formula & space group & method & result \\
\hline
CoN$_2$OSr$_3$ & P4/mmm, tetragonal & HSE06 & calculated min. direct gap 2.38 eV \\
Na2CrSiO4(CO3) & P21/m & r2SCAN+U & V/N 12.2 A^3/atom \\